Calculated properties

Formula, Space group, Case, Method, Remark, Result
tetragonal NiRhSi4, No. 123, -, GGA-PBEsol, doubtful, mean density of states in a window of roughly ±0.4 eV centred on EF 0.238 states/eV per atom
tetragonal Ru3RhSn8, No. 89, +2% biaxial strain parallel to (100), HSE06, -, mean density of states in a window of roughly ±0.4 eV centred on EF 0.408 states/eV per atom; elastic strain energy 11.33 meV atom⁻¹; mean biaxial stress (tension positive) 4.537 GPa
triclinic Hf2SnSTe3Se2, No. 1, -, rVV10, -, mean density of states in a window of roughly ±0.4 eV centred on EF 0.312 states/eV per atom
rhombohedral Y2Co3Ge, No. 166, -, MS2, -, mean density of states in a window of roughly ±0.4 eV centred on EF 0.971 states/eV per atom
rhombohedral SrY2Al9, No. 166, -, r²SCAN, -, mean density of states in a window of roughly ±0.4 eV centred on EF 0.431 states/eV per atom
Ti8PbGe3, Imm2, at 7.5 GPa, r²SCAN, -, mean density of states in a window of roughly ±0.4 eV centred on EF 0.676 states/eV per atom
SrScIn, P4/nmm, -, optPBE-vdW, -, mean density of states in a window of roughly ±0.4 eV centred on EF 0.855 states/eV per atom
trigonal Nb4S3Se5, No. 156, +2.4% uniaxial deformation along [1-100], optB86b-vdW, -, mean density of states in a window of roughly ±0.4 eV centred on EF 0.738 states/eV per atom
orthorhombic Ti4MgCd, No. 65, -, GGA-PBEsol, "doubtful: the average over energy may be far from the value at the Fermi level itself, and can even change the other way", mean density of states in a window of roughly ±0.4 eV centred on EF 0.752 states/eV per atom
monoclinic Mn3Pd2PtNi6, No. 12, -, GGA-PBEsol, -, mean density of states in a window of roughly ±0.4 eV centred on EF 1.090 states/eV per atom; spin polarization near the Fermi level 13.00 %; isotropic shear modulus μ (Hill approximation) 98.89 GPa; E_VRH 254.7 GPa; max. Γ phonon freq. (computed cell) 281.2 cm-1; highest spin magnetic moment among all atomic sites 3.356 Bohr magnetons
orthorhombic NiPd5In2Sn4, No. 71, -, HISS, -, "mean density of states in a window of roughly ±0.4 eV centred on EF 0.223 states/eV per atom; energy of mixing ΔE_mix (reference states: Ni3InSn2 and Pd3InSn2, both in space group P6/mmm) 12.74 meV atom⁻¹"
monoclinic TiW3, No. 12, -, BEEF-vdW, -, mean density of states in a window of roughly ±0.4 eV centred on EF 0.765 states/eV per atom
MgLaY, I4mm, -, SOGGA, -, "mean density of states in a window of roughly ±0.4 eV centred on EF 1.153 states/eV per atom; energy of mixing ΔE_mix (reference states: MgLa2 and MgY2, both in space group P4/mmm) -1.802 meV atom⁻¹"
TiTe2S, P21/m, -, BEEF-vdW, -, "mean density of states in a window of roughly ±0.4 eV centred on EF 0.307 states/eV per atom; energy of mixing ΔE_mix (reference states: TiS3 and TiTe3, both in space group P21/m) 8.327 meV atom⁻¹"
orthorhombic Ta2TiAl9, No. 69, -, GGA-PBEsol, -, "mean density of states in a window of roughly ±0.4 eV centred on EF 0.270 states/eV per atom; isotropic shear modulus μ (Hill approximation) 104.5 GPa; E_VRH 247.3 GPa; VRH Poisson's ratio 0.183; speed of sound (longitudinal, polycrystalline) 6.818 km s⁻¹; aggregate shear-wave velocity VS 4.247 km s⁻¹"
Zr3Sc3Ru2Au4, I4/mmm, -, LDA, -, mean density of states in a window of roughly ±0.4 eV centred on EF 0.783 states/eV per atom
tetragonal Cu5NiSn2, No. 139, -, GGA-PBEsol, -, mean density of states in a window of roughly ±0.4 eV centred on EF 0.382 states/eV per atom; max. Γ phonon freq. (computed cell) 234.7 cm-1
BaSrCuO2Se, I4/mmm, "+1.5% biaxial strain in the (001) plane, other dimensions held", r2SCAN+SOC, -, mean density of states in a window of roughly ±0.4 eV centred on EF 0.337 states/eV per atom; elastic strain energy 5.785 meV atom⁻¹; mean biaxial stress (tension positive) 3.000 GPa
cubic TaMnIrTl, No. 216, -, GGA-PBEsol, -, mean density of states in a window of roughly ±0.4 eV centred on EF 0.666 states/eV per atom; max. Γ phonon freq. (computed cell) 229.4 cm-1
monoclinic Si3C2Sn, No. 8, -, GGA-PBEsol, -, mean density of states in a window of roughly ±0.4 eV centred on EF 0.137 states/eV per atom
hexagonal Ta2RuAl3, No. 194, -, rev-vdW-DF2, -, mean density of states in a window of roughly ±0.4 eV centred on EF 0.643 states/eV per atom
famatinite-type Cu3AsSe4, -, -, r2SCAN+D4, -, mean density of states in a window of roughly ±0.4 eV centred on EF 0.341 states/eV per atom
Mn4Zn3GaGe4, Amm2, -, AM05, -, mean density of states in a window of roughly ±0.4 eV centred on EF 0.482 states/eV per atom; spin polarization near the Fermi level -24.92 %; highest spin magnetic moment among all atomic sites 2.201 Bohr magnetons
monoclinic Sc2VPd3, No. 10, -, r²SCAN, -, mean density of states in a window of roughly ±0.4 eV centred on EF 0.702 states/eV per atom; spin polarization near the Fermi level 20.16 %; max. Γ phonon freq. (computed cell) 246.8 cm-1; highest spin magnetic moment among all atomic sites 2.532 Bohr magnetons
hexagonal YZn3As3, No. 194, constrained to the YZn3P3 lattice, GGA-PBEsol, -, mean density of states in a window of roughly ±0.4 eV centred on EF 0.107 states/eV per atom
orthorhombic BaCuO2, No. 65, -, GGA-PBEsol, -, mean density of states in a window of roughly ±0.4 eV centred on EF 0.313 states/eV per atom; max. Γ phonon freq. (computed cell) 439.6 cm-1
monoclinic HfPd5, No. 10, -, r2SCAN+SOC, -, mean density of states in a window of roughly ±0.4 eV centred on EF 0.474 states/eV per atom
Hf5NbPd2, I4/mmm, -, SCAN+rVV10, -, mean density of states in a window of roughly ±0.4 eV centred on EF 0.840 states/eV per atom
CaAuLi, Cm, -, HISS, -, mean density of states in a window of roughly ±0.4 eV centred on EF 0.387 states/eV per atom
monoclinic In6As2PSb3, No. 12, -, r²SCAN, -, "mean density of states in a window of roughly ±0.4 eV centred on EF 0.450 states/eV per atom; isotropic shear modulus μ (Hill approximation) 24.99 GPa; E_VRH 66.24 GPa; max. Γ phonon freq. (computed cell) 206.3 cm-1; energy of mixing ΔE_mix (reference states: In2AsSb and In2PSb, both in space group R-3m) 0.897 meV atom⁻¹; VRH Poisson's ratio 0.325"
tetragonal TaVSi2SbP, No. 99, -, HSE06, -, "mean density of states in a window of roughly ±0.4 eV centred on EF 0.179 states/eV per atom; max. Γ phonon freq. (computed cell) 498.0 cm-1; energy of mixing ΔE_mix (reference states: TaVSi2Sb2 and TaVSi2P2, both in space group P4mm) 109.4 meV atom⁻¹"
orthorhombic La3YC8, No. 71, -, TPSS, -, mean density of states in a window of roughly ±0.4 eV centred on EF 0.326 states/eV per atom